HfZr₂Mg₃ intermetallic (I4/mmm, tetragonal), (110) biaxial strain, ε = -2% by r²SCAN -> unit-cell edge length a 4.980 Å, c-axis length 20.64 Å, density 5.636 g cm⁻³, average distance from each atom to its closest neighbor 3.016 Å, minimum first-shell distance around Mg 3.012 Å, longest Mg–neighbour distance in the first coordination sphere 3.035 Å
iron nickel boride FeNiB₂ (Imma, orthorhombic) by PBEsol -> E_form -0.4 eV atom⁻¹
Cu₂GaAlS₂Se₂ (C2, monoclinic) by PBEsol -> V/N 20 Å³ per atom
rutile-type ZrO₂ by r²SCAN -> total energy with respect to the Pbcn structure 21.11 meV atom⁻¹
PtZrSe₃Te (Pm, monoclinic) by HSE06 (remark: doubtful) -> computed band-gap energy 0.3 eV
vanadium tin platinum selenide VSn₂PtSe₈ (P3m1, trigonal), uniaxially strained by +1.6% along [0001] by LDA -> N(E) within ~0.4 eV of E_F 0.384 states/eV per atom, spin polarization near the Fermi level 55.49 %, max. atomic spin moment m_s 1.399 μ_B
Pt₂NiZn intermetallic (I4/mmm, tetragonal), spin-restricted by OFR2 (remark: doubtful: the average over energy may be far from the value at the Fermi level itself, and can even change the other way) -> N(E) within ~0.4 eV of E_F 1.184 states/eV per atom
UBC (Cmcm, orthorhombic), (001) biaxial strain, ε = +0.8% by PBEsol -> V/N 12 Å³ per atom